Computed values

Calculations on VPbO2F3 in Cc with PBE yield a V/N of 23 Å3/atom.

Calculations on VFe2Ru in P4mm with r2SCAN yield a density ρ of 8.67 g/cm3, a decomposition energy ΔEd (compound minus competing phases) of 4 meV/atom, an energy of cohesion of 5.24 eV atom⁻¹ and a DOS at EF of 0.60 per eV per atom.

Calculations on AlLa2Ca in Cmcm with r2SCAN yield a V/N of 37 Å3/atom.

Calculations on Al4Nb in I4/mmm with r2SCAN yield a density ρ of 4.22 g/cm3, a decomposition energy ΔEd (compound minus competing phases) of 44 meV/atom, an energy of cohesion of 4.50 eV atom⁻¹ and a DOS at EF of 0.19 per eV per atom.

With r2SCAN+rVV10, we obtain for RuSeS in P213 a formation energy per atom of -0.6 eV atom⁻¹.

With r2SCAN+U+rVV10 fit to orders, Monte Carlo, we obtain for Cr2TaO6 in P21 a Curie point from a fit to magnetic orderings of 334 K.

Calculations on Al7Ce2Sb10 in P-4m2 with PBE yield a density ρ of 5.00 g/cm3, a decomposition energy ΔEd (compound minus competing phases) of 34 meV/atom, an energy of cohesion of 3.47 eV atom⁻¹ and a DOS at EF of 1.00 per eV per atom.

With r2SCAN+rVV10, we obtain for LiMgAs in P4/nmm a formation energy per atom of -0.9 eV atom⁻¹.

With r2SCAN+D4, we obtain for C4O2NCl3 in P21 a magnetization M of 0.0 Bohr magnetons per atom.

With r2SCAN+U, we obtain for V4NaO10 in P21/c a formation energy per atom of -2.4 eV atom⁻¹.

With HSE06, we obtain for FeCsO2 in I-42d a calculated Eg^dir of 4.89 eV and a density ρ of 4.94 g/cm3.

With HSEsol, we obtain for SnRa2Br3Cl3 in P31m a calculated band gap Eg of 4.4 eV.

Experimentally, Sc2O3 (C-type (bcc), Ia-3) has a formation enthalpy of -1909 kJ/mol (298.15 K). Calculations on scandia in Fddd with PBE yield a formation energy per atom of -3.4 eV atom⁻¹.

With r2SCAN, we obtain for YMnGa in Amm2 a largest atomic magnetic moment of 3.91 Bohr magnetons, a saturation magnetization of 0.19 T, an absolute DOS spin polarization at EF of 79 % and a lowest energy among non-FM spin configurations, referenced to FM of -183.9 meV per magnetic atom.

Calculations on La2AlVO6 in P21/c with r2SCAN yield a magnetization M of 0.0 Bohr magnetons per atom.

With r2SCAN, we obtain for Cu2ThP2 in P-3m1 a density ρ of 7.74 g/cm3, a decomposition energy ΔEd (compound minus competing phases) of 27 meV/atom and an energy of cohesion of 4.98 eV atom⁻¹.